At the r2SCAN+rVV10 level, the reaction C2H5* + H* → C2H6(g) (recombinative desorption) at two bonded surface atoms (In-C2H5 and P-H) on otherwise clean (110)-oriented InP surface (lateral cell area of 1.47 nm²) shows a transition-state Bader charge of the reacting P atom of -0.77 e, a transition-state Bader charge of the reacting In atom of 1.01 e, a transition-state Bader charge of the reacting H atom of 0.04 e and a transition-state Bader charge of the reacting C atom of -0.34 e.